DFT results

Hf3CrAl2C2 (space group No. 156), neutral N interstitial, 32-atom supercell by PBEsol -> DOS within ~0.4 eV of E_F 0.443 states/eV per atom, M_tot per cell 0.000 μB, max. atomic spin moment m_s 0.000 μB
digallium pentatelluride (space group No. 87), Ru-for-Ga substitution, 1 out of 8 by HSE06 (remark: doubtful: it includes the strain energy of another functional's geometry) -> substitution energy E_sub 2.27 eV
CaSn2Te3(10-10) surface (space group No. 164), 15.4 Å thick by r2SCAN -> theoretical energy band gap 0.95 eV
BaPtGa2(11-20) surface (space group No. 166), 8.6 Å thick by HSE06 -> theoretical energy band gap 0.00 eV